First-principles data

BaS4Sr3 in No. 221 by DFT-r2SCAN -> formation energy referenced to the Fm-3m phases of SrS and BaS 31.01 meV atom⁻¹